Calculated properties

diamond cubic elemental silicon in Fd-3m, F(i)–Se(Si) pair, net spin 0 μB at charge +1 and 1 μB at charge 0 | HISS (remark: it has rearranged away from the named sites) | configuration-coordinate difference ΔQ between the q = +1 and q = 0 equilibrium geometries: 0.58 amu^½ Å | largest single-atom relaxation between charge states +1 and 0: 0.09 Å
4H-carborundum, H(i)–As(Si) pair, on the quasi-cubic site of Si, net spin 0 μB at charge +2 and 1 μB at charge +1, in a metastable form at charge +2 | HISS (remark: one charge is never the lowest (negative U); the pair isn't bound at some charges) | configuration-coordinate difference ΔQ between the q = +2 and q = +1 equilibrium geometries: 2.74 amu^½ Å | largest single-atom relaxation between charge states +2 and +1: 1.89 Å